r2SCAN + spin-orbit coupling predicts that n-type carriers in Ga2Cu2SeS3 (space group C2) has a highest power factor over relaxation time (300 K) of 1.5 ×10¹⁰ W/(m K² s), a highest power factor over relaxation time (600 K) of 4.1 ×10¹⁰ W/(m K² s) and a highest power factor over relaxation time (900 K) of 7.7 ×10¹⁰ W/(m K² s).
r2SCAN+U+rVV10 and HSE06 gives MoOF (space group P3m1) an elastic constant (C11) of 293 GPa, an elastic constant (C12) of 76.7 GPa, an elastic constant (C13) of 33.8 GPa, an elastic constant (C33) of 41.6 GPa, an elastic constant (C44) of 20.5 GPa and an elastic constant (C14) of -14.6 GPa.